HgGeS, (11-20) film, about 9 Å thick, with Sn for the outermost Ge | DFT (r2SCAN) | electron affinity χ: 3.94 eV
V3PO7, (11-20) film, thickness ≈ 8 Å, indices referred to the ordered cell, Ti substituted for the outermost V | DFT-PBEsol | average nearest-neighbour interatomic distance: 1.679 Å | height difference Δz between the highest and lowest atoms: 9.233 Å | substituent–host NN distance in the slab: 1.607 Å
CoPt2Ni3 (P3m1, #156), (11-20) surface, film 3.9 angstroms in thickness | DFT (r2SCAN) | E_vac − EF: 4.70 eV
Zr2Co12Si7 (P-6, #174), In_Si center (site 1 of 3), 1/14 substitution | BEEF-vdW (remark: doubtful: the moment doesn't fit the electron count, so bands are partly filled on this k-mesh) | net spin magnetization integrated over the cell: 1.298 μ_B | maximum atom-resolved spin moment: 0.101 μ_B
4Hc-TaSe2 | r2SCAN+rVV10 | N(E) within ~0.4 eV of EF: 0.635 states/eV per atom
Sc2SeS (R3m), (11-20) surface, 7.3 Å film | DFT (r2SCAN) | average nearest-neighbour interatomic distance: 2.521 Å | slab thickness d between the centres of the outermost atoms: 5.887 Å | shortest nearest-neighbor distance: 2.424 Å
ScTi3Co4Ni4 (Cm, #8) | SOGGA | magnetic moment: 0.19 μB/atom
Ca5P3H (P63/mcm), neutral P vacancy, 36-atom cell, from the pure elements | SevenNet-l3i5 (machine-learned potential) | formation energy E_f: 2.55 eV